Calculated properties

crystal, symmetry, functional, Tc (aniso. Eliashberg) [K], experiment
rhombohedral Na1 Sn1 Te2, R-3m, anisotropic Eliashberg theory in PBEsol, 0.8, -
rock salt ScAs, -, anisotropic Eliashberg theory in PBEsol, 0.0, -
A15 Ti₃Hg, -, anisotropic Eliashberg theory in PBEsol, 0.0, -
cubic Be1 Sc2 Tc1, Fm-3m, anisotropic Eliashberg theory in PBEsol, 2.7, -
trigonal Hg1 Sb2, P-3m1, anisotropic Eliashberg theory in PBEsol, 2.0, -
cubic Ba1 Na1, Pm-3m, anisotropic Eliashberg theory in PBEsol, 0.0, -
tetragonal Sc1 Te4, P4/mcc, anisotropic Eliashberg theory in PBEsol, 0.3, -
rhombohedral Cu3 Li2 Si1, R-3m, anisotropic Eliashberg theory in PBEsol, 0.6, -
C16 Zr₂Ni, -, anisotropic Eliashberg theory in PBEsol, 5.4, superconducting temperature 1.52 K
ThBi2, P4/nmm, anisotropic Eliashberg theory in PBEsol, 0.0, -
C49 HfSi₂, -, anisotropic Eliashberg theory in PBEsol, 0.0, -
sudburyite (PdSb), P63/mmc, anisotropic Eliashberg theory in PBEsol, 0.9, superconducting temperature 1.5 K (B8_1)